| Crystal | Functional | Remark | Result |
|---|---|---|---|
| CuSe2 in contact with SiGe(110) | r2SCAN with HSE06 band edges | this method failed its lab check | electron barrier 0.35 eV; hole barrier 0.69 eV |
| Au(111) on CdF2(111) (fluorite structure) | r2SCAN+rVV10 with HSE06 band edges | - | electron barrier 1.18 eV |
| NbAu2 on α-Ga2O3(11-20) | r2SCAN with HSE06 band edges | this method failed its lab check | electron barrier 1.01 eV; hole barrier 3.62 eV |
| P42/mnm TaO2(110) on P63/mmc MnTe(0001) | r2SCAN+rVV10 with HSE06 band edges | this method failed a lab check: a barrier's change between two metals on one substrate | electron barrier 0.58 eV; hole barrier 0.48 eV |
| SnSe2 monolayer supported on TiS2 | r2SCAN+rVV10 with HSE06 band edges | this method failed a lab check: a barrier's change between two contacts, against spectra | electron barrier 0.743 eV; hole barrier 0.692 eV |
| I41md TaP(101) contact to Pm-3m RbCaF3(100) | r2SCAN+rVV10 with HSE06 band edges | this method failed a lab check: a barrier's change between two metals on one substrate | electron barrier 2.67 eV; hole barrier 6.05 eV |
| Ni4B3 in contact with Si(111) | r2SCAN with HSE06 band edges | this method failed its lab check | electron barrier 0.58 eV; hole barrier 0.54 eV |
| HfSe2 monolayer supported on Nb(110) | r2SCAN+rVV10 with HSE06 band edges | this method failed a lab check: a barrier's change between two contacts, against spectra | electron barrier 0.184 eV; hole barrier 0.952 eV |
| NbNi3 in contact with Si(110) | r2SCAN with HSE06 band edges | this method failed its lab check | electron barrier 0.48 eV; hole barrier 0.64 eV |
| Y in contact with H-terminated diamond(111) | r2SCAN with HSE06 band edges | this method failed its lab check | electron barrier 3.67 eV; hole barrier 1.62 eV |
| CrSi in contact with β-Ga2O3(100) | r2SCAN with HSE06 band edges | this method failed its lab check | electron barrier 1.60 eV; hole barrier 2.59 eV |
| P-3m1 Sb2Te(0001) on F-43m CuCl(110) | r2SCAN+rVV10 with HSE06 band edges | this method failed a lab check: a barrier's change between two metals on one substrate | electron barrier 1.34 eV; hole barrier 1.02 eV |
| TiCr2 in contact with AlN(000-1) | r2SCAN with HSE06 band edges | this method failed its lab check | electron barrier 1.64 eV; hole barrier 3.96 eV |
| Pd5B2 in contact with Ge(111) | r2SCAN with HSE06 band edges | this method failed its lab check | electron barrier 0.61 eV; hole barrier 0.04 eV |
| I4/mmm MoSi2(001) contact to I4/mmm Ba2ZnN2(001) | r2SCAN+rVV10 with HSE06 band edges | this method failed a lab check: a barrier's change between two metals on one substrate | electron barrier 0.97 eV; hole barrier 0.22 eV |
| ScRh in contact with c-BN(110) | r2SCAN with HSE06 band edges | this method failed its lab check | electron barrier 2.84 eV; hole barrier 2.94 eV |
| PdSn3 on Si(110) | r2SCAN with HSE06 band edges | this method failed its lab check | electron barrier 0.70 eV; hole barrier 0.41 eV |
| α-FeSi2 in contact with CdS(10-10) | r2SCAN with HSE06 band edges | this method failed a lab check: a barrier's change between two contacts on one III–V crystal; this method failed a lab check: a barrier's change between two nitrides or other such compounds on Si or Ge | electron barrier 0.25 eV; hole barrier 1.91 eV |
| Nb3Ir in contact with 3C-SiC(110) | r2SCAN with HSE06 band edges | this method failed its lab check | electron barrier 0.15 eV; hole barrier 2.07 eV |
| P-6m2 NbN(10-10) contact to I4/mmm SnF4(001) | r2SCAN+rVV10 with HSE06 band edges | this method failed a lab check: a barrier's change between two metals on one substrate | electron barrier 0.05 eV; hole barrier 5.50 eV |
| Hf3Rh5 in contact with ZnO(0001) | r2SCAN with HSE06 band edges | this method failed its lab check | electron barrier -0.84 eV; hole barrier 3.34 eV |
| AgZn in contact with Si(001) | r2SCAN with HSE06 band edges | this method failed its lab check | electron barrier 0.67 eV; hole barrier 0.45 eV |
| a-La0.9Lu0.1O0.91N0.39/GaP interface | r2SCAN with hybrid band edges | a learned potential made the glass; this method failed its lab check | electron barrier 0.329 eV; hole barrier 0.557 eV |
| α-In2Se3 monolayer (tetrahedral In down) supported on Cr(110) | r2SCAN+rVV10 with HSE06 band edges | the sheet didn't stay whole; this method failed a lab check: a barrier's change between two contacts, against spectra | electron barrier 0.651 eV; hole barrier 0.886 eV |